Simulation summary

Calculations on a Si atom (bonded to H and 3 N) of intact adsorbed SiH(NMe2)3 on clean Ir(111) surface (θ = 0.98 nm⁻²) with PBEsol ΔSCF on r2SCAN+rVV10 geometries (remark: its lab check passed, but had no case like this; at best metastable, as a reacted form is lower) yield a Si 2p3/2 core-electron binding energy (CEBE) from E_F on a scale anchored to one measured line of 101.05 eV.

Calculations on a surface Si atom (bonded to 4 Ni and Si, and to S of the adsorbate; level with the adsorbate-free surface's top heavy atom; one of 2 alike) beside adsorbed atomic S on pristine NiSi(010) in the Pnma setting with b as the smallest lattice parameter (θ = 0.89 nm⁻²) with RPBE ΔSCF on r2SCAN+rVV10 geometries (remark: its lab check passed, but had no case like this; the thin slab distorts; the surface is metastable, as it has a lower form; a bond of the surface opens) yield a Si 2p3/2 core-electron binding energy (CEBE) from E_F on a scale anchored to one measured line of 99.63 eV and a XPS chemical shift of Si 2p3/2 from the substrate component of -0.05 eV.

With PBEsol ΔSCF on r2SCAN+rVV10 geometries, we obtain for a surface Si atom (bonded to H and 3 Si; 0.3 Å below the adsorbate-free surface's top heavy atom) beside reacted H2Se (split into HSe (on Si) and H (on Si)) on bare Si(100) in the p(2×2) buckled-dimer reconstruction (θ = 0.85 nm⁻²) (remark: its lab check passed, but had no case like this; other products may be lower) a BE(Si 2p3/2) relative to E_vac of the surface prior to adsorption (single-line experimental calibration) of 104.63 eV and a XPS chemical shift of Si 2p3/2 from the substrate component of 0.29 eV.

Calculations on a Si atom (in a molecule with no bond to the surface; bonded to C and 3 Cl) of intact adsorbed Si(nPr)Cl3 on OH-terminated amorphous SiO2 (4.1 OH nm⁻²) (θ = 0.69 nm⁻²) with PBEsol ΔSCF on r2SCAN+rVV10 geometries (remark: its lab check passed, but had no case like this; one small patch, and a learned potential made the glass; the surface is metastable, as it has a lower form) yield a BE(Si 2p3/2) relative to E_vac of the surface prior to adsorption (single-line experimental calibration) of 108.35 eV and a XPS chemical shift of Si 2p3/2 from the substrate component of -0.23 eV.

Calculations on a Si atom (in SiH; bonded to H, and to 3 W of the surface) of reacted SiH4 (split into SiH3 (on W) and H (on W)) on clean W(110) surface (θ = 0.88 nm⁻²) with PBEsol ΔSCF on r2SCAN+rVV10 geometries (remark: its lab check passed, but had no case like this; other products may be lower) yield a Si 2p3/2 core-electron binding energy (CEBE) from E_F on a scale anchored to one measured line of 99.83 eV.

With r2SCAN ΔSCF on r2SCAN+rVV10 geometries, we obtain for a surface Si atom (bonded to 3 Co and Si, and to C of the adsorbate; level with the adsorbate-free surface's top heavy atom; one of 2 alike) beside intact adsorbed C2H2 on clean CoSi2(111) surface with Si–Co–Si trilayer termination (θ = 0.91 nm⁻²) (remark: its lab check passed, but had no case like this) a Si 2p3/2 core-electron binding energy (CEBE) from E_F on a scale anchored to one measured line of 99.00 eV, a XPS chemical shift of Si 2p3/2 from the substrate component of -0.39 eV, a Si 2p3/2 CLS in the initial-state approximation, relative to the substrate peak of -0.38 eV and a relaxation contribution to the Si 2p3/2 chemical shift with respect to the substrate peak of -0.01 eV.

Calculations on a Si atom (bonded to 3 H and N; one of 2 alike) of intact adsorbed trisilylamine on bare MgO(100) surface (θ = 0.71 nm⁻²) with HSE06 ΔSCF on r2SCAN+rVV10 geometries (remark: its lab check passed, but had no case like this; at best metastable, as a reacted form is lower) yield a BE(Si 2p3/2) relative to E_vac of the surface prior to adsorption (single-line experimental calibration) of 105.61 eV.

With r2SCAN ΔSCF on r2SCAN+rVV10 geometries, we obtain for a Si atom (bonded to 4 C) of gaseous tetramethylsilane (SiMe4) (one molecule in free space) a Si 2p3/2 binding energy (referenced to the vacuum level, calibrated to one measured line) of 105.70 eV, a Si 2p3/2 CLS relative to Si coordinated to 4 H in an isolated SiH4 molecule of -1.40 eV, an initial-state part of BE(Si 2p3/2) − BE(2p3/2 of Si bonded to 4 H in SiH4 gas) of -0.81 eV and a final-state contribution to the Si 2p3/2 core-level shift relative to Si bonded to 4 H in gas-phase SiH4 of -0.59 eV.

Calculations on a Si atom (bonded to C and 3 Cl) of gaseous trichloro(propyl)silane (Si(nPr)Cl3) (one molecule in free space) with r2SCAN ΔSCF on r2SCAN+rVV10 geometries yield a Si 2p3/2 binding energy (referenced to the vacuum level, calibrated to one measured line) of 108.90 eV, a Si 2p3/2 CLS relative to Si coordinated to 4 H in an isolated SiH4 molecule of 1.80 eV, an initial-state part of BE(Si 2p3/2) − BE(2p3/2 of Si bonded to 4 H in SiH4 gas) of 2.55 eV and a final-state contribution to the Si 2p3/2 core-level shift relative to Si bonded to 4 H in gas-phase SiH4 of -0.75 eV.

Calculations on a Si atom (bonded to 2 H and 2 Cl, and to Al of the surface) of intact adsorbed SiH2Cl2 on clean Al(111) surface (θ = 0.91 nm⁻²) with PBEsol ΔSCF on r2SCAN+rVV10 geometries (remark: its lab check passed, but had no case like this; partly dissociated, with a bond stretched by over 18%; at best metastable, as a reacted form is lower) yield a Si 2p3/2 core-electron binding energy (CEBE) from E_F on a scale anchored to one measured line of 100.37 eV.

With r2SCAN ΔSCF on r2SCAN+rVV10 geometries, we obtain for a Si atom (in C3H9Si; bonded to 3 C, and to O of the surface) of the adsorbed product of the step SiMe3(NMe2) → SiMe3* + NMe2* on bare rutile-phase TiO2 (110) substrate (θ = 0.87 nm⁻²) (remark: its lab check passed, but had no case like this; the product may have lower forms) a BE(Si 2p3/2) relative to E_vac of the surface prior to adsorption (single-line experimental calibration) of 106.36 eV.

With PBEsol ΔSCF on r2SCAN+rVV10 geometries, we obtain for a surface Si atom (bonded to 4 N; 3.5 Å below the adsorbate-free surface's top heavy atom) beside reacted InMe3 (split into C2H6In (on N) and CH3 (on Si)) on amorphous Si3N4 with 4.3 NH2 and 4.3 NH per nm² (coverage 0.86 per nm²) (remark: its lab check passed, but had no case like this; one small patch, and a learned potential made the glass; the surface is metastable, as it has a lower form; other products may be lower) a BE(Si 2p3/2) relative to E_vac of the surface prior to adsorption (single-line experimental calibration) of 105.09 eV and a XPS chemical shift of Si 2p3/2 from the substrate component of -0.02 eV.

Calculations on a Si atom (in C6H15O3Si; bonded to 3 O, and to O of the surface) of reacted Si(OEt)4 (split into C6H15O3Si (on O and Zn) and C2H5O (on Zn)) on InGaZnO4 (amorphous, bare surface) (θ = 0.86 nm⁻²) with PBEsol ΔSCF on r2SCAN+rVV10 geometries (remark: its lab check passed, but had no case like this; one small patch, and a learned potential made the glass; other products may be lower) yield a BE(Si 2p3/2) relative to E_vac of the surface prior to adsorption (single-line experimental calibration) of 107.98 eV.

With r2SCAN ΔSCF on r2SCAN+rVV10 geometries, we obtain for a Si atom (in C3H9Si; bonded to 3 C, and to N of the surface) of the adsorbed product of the step N-H* + SiMe3(NMe2) → N-SiMe3* + HNMe2 on aminated (001) surface of monoclinic HfO2 with 3.8 bridging NH2 and 3.8 bridging OH groups per nm² (θ = 0.95 nm⁻²) (remark: its lab check passed, but had no case like this; the surface is metastable, as it has a lower form; the product may have lower forms) a BE(Si 2p3/2) relative to E_vac of the surface prior to adsorption (single-line experimental calibration) of 104.71 eV.

With PBEsol ΔSCF on r2SCAN+rVV10 geometries, we obtain for a Si atom (bonded to 2 H and 2 Cl) of intact adsorbed SiH2Cl2 on amorphous Al2O3 surface with F at an areal density of 7.2 atoms/nm² (θ = 0.90 nm⁻²) (remark: its lab check passed, but had no case like this; one small patch, and a learned potential made the glass; the surface is metastable, as it has a lower form) a BE(Si 2p3/2) relative to E_vac of the surface prior to adsorption (single-line experimental calibration) of 108.75 eV.

With r2SCAN ΔSCF on r2SCAN+rVV10 geometries, we obtain for a Si atom (in H9NSi3; bonded to 4 H and N, and to N of the surface) of reacted trisilylamine (rearranged) on bare TiN(100) surface (θ = 0.86 nm⁻²) (remark: its lab check passed, but had no case like this; other products may be lower) a Si 2p3/2 core-electron binding energy (CEBE) from E_F on a scale anchored to one measured line of 101.50 eV.

Calculations on a Si atom (bonded to 2 C and 2 N, and to O of the surface) of intact adsorbed SiMe2(NMe2)2 on (110) surface of molybdenum with a 2×1 superstructure of oxygen in threefold hollows at half-monolayer coverage (θ = 0.89 nm⁻²) with r2SCAN ΔSCF on r2SCAN+rVV10 geometries (remark: its lab check passed, but had no case like this) yield a Si 2p3/2 core-electron binding energy (CEBE) from E_F on a scale anchored to one measured line of 101.32 eV.

Calculations on a surface Si atom (bonded to 2 Si, and to O of the adsorbate; 0.6 Å below the adsorbate-free surface's top heavy atom) beside reacted MoO2Cl2 (split into ClMoO2 (on Ge and Si) and Cl (on Si)) on bare Si0.5Ge0.5(100), with buckled dimers (p(2×2)) (coverage 0.82 per nm²) with HSE06 ΔSCF on r2SCAN+rVV10 geometries (remark: its lab check passed, but had no case like this; one random arrangement of the alloy; other products may be lower) yield a BE(Si 2p3/2) relative to E_vac of the surface prior to adsorption (single-line experimental calibration) of 105.35 eV and a XPS chemical shift of Si 2p3/2 from the substrate component of 1.12 eV.

Calculations on a Si atom (bonded to 2 N and 2 C) of intact adsorbed SiMe2(NMe2)2 on clean Co(0001) surface (θ = 1.19 nm⁻²) with r2SCAN ΔSCF on r2SCAN+rVV10 geometries (remark: its lab check passed, but had no case like this; the hole is probably overscreened in this small cell) yield a Si 2p3/2 core-electron binding energy (CEBE) from E_F on a scale anchored to one measured line of 101.83 eV.

With PBEsol ΔSCF on r2SCAN+rVV10 geometries, we obtain for a Si atom (bonded to 4 C) of gaseous (hexafluoroacetylacetonato)(vinyltrimethylsilane)copper (Cu(hfac)(vtms)) (one molecule in free space) (remark: its lab check passed, but lacked some of these elements) a Si 2p3/2 binding energy (referenced to the vacuum level, calibrated to one measured line) of 105.99 eV and a Si 2p3/2 CLS relative to Si coordinated to 4 H in an isolated SiH4 molecule of -1.11 eV.

Calculations on a Si atom (in C3H9Si; bonded to 3 C, and to S of the surface) of the adsorbed product of the step S-H* + SiMe3(NMe2) → S-SiMe3* + HNMe2 on (SH + H)/Ge(100)-(2×1) (one pair per dimer, all SH on one side of the row) (θ = 0.78 nm⁻²) with r2SCAN ΔSCF on r2SCAN+rVV10 geometries (remark: its lab check passed, but had no case like this; the product may have lower forms) yield a BE(Si 2p3/2) relative to E_vac of the surface prior to adsorption (single-line experimental calibration) of 105.43 eV.

With RPBE ΔSCF on r2SCAN+rVV10 geometries, we obtain for a Si atom (in C2H6NSi; bonded to N, and to 3 Ru of the surface) of reacted SiH3(NMe2) (split into C2H6NSi (on Ru) and 3 × H (on Ru)) on clean Ru(0001) surface (θ = 0.99 nm⁻²) (remark: its lab check passed, but had no case like this; other products may be lower) a Si 2p3/2 core-electron binding energy (CEBE) from E_F on a scale anchored to one measured line of 99.58 eV.